Simulation summary

r2SCAN meta-GGA gives Ca6Cd2N (space group Fm-3m) (-0.5% biaxial strain in the (111) plane) a unit-cell edge length a of 10.07 angstrom, a ρ of 3.115 g/cm³, an avg. NN distance rNN of 2.655 angstrom, a shortest bond length from Ca to its first coordination sphere of 2.397 angstrom, a longest Ca bond length in the first coordination shell of 2.397 angstrom and a perpendicular strain ε⊥ along the (111) normal of 0.232 %.
DFT (PBEsol) gives Mg2LaNi9 (space group R-3m, No. 166) a unit-cell edge length a of 4.832 angstrom, a c-axis lattice parameter of 23.45 angstrom, a ρ of 7.520 g/cm³ and an avg. NN distance rNN of 2.484 angstrom. When it is measured, a = 4.924, c = 23.875 Å (single crystal XRD) and the density is 7.11 g/cm³.